Computed values

formula	space group	case	method	remark	result
ZnSeCl	P-3m1	-	r2SCAN+rVV10	-	ρ 3.77 g/cm^3; E_hull (compound itself excluded from the hull) 267 meV per atom; cohesive energy 2.62 eV atom⁻¹
cubic NaSr7O7F	No. 198	-	PBEsol	-	ρ 4.78 g/cm^3
tetragonal Pb2Sc5Zr2N6	No. 139	-	r2SCAN+rVV10	the magnetic order is undecided	total magnetic moment per atom 0.04 μ_B/atom
monoclinic Sc2Se2S(131)	No. 12	-	r2SCAN	-	γ_surf 0.50 J/m²
cubic TaW2Mo(110)	No. 225	-	r2SCAN	-	γ_surf 3.26 J/m²
Ti3C	P-6m2	-	PBEsol	-	bulk modulus K 137 GPa
half-Heusler MnIrSb(111)	-	-	r2SCAN	-	γ_surf 1.13 J/m²
tetragonal NiSi3P4(211)	No. 121	non-spin-polarized	r2SCAN	may be polar	γ_surf 1.04 J/m²
monoclinic Zn38PtGeTe40	No. 6	-	r2SCAN+rVV10	-	formation energy from the elements -0.49 eV atom⁻¹
rhombohedral RhBi6	No. 166	-	r2SCAN+rVV10	-	total magnetic moment per atom 0.00 μ_B/atom
monoclinic SiAsSe	No. 5	-	r2SCAN+rVV10	-	mean atomic volume 25.1 A^3/atom
hexagonal Zr3GaC2	No. 194	-	r2SCAN	-	total magnetic moment per atom 0.00 μ_B/atom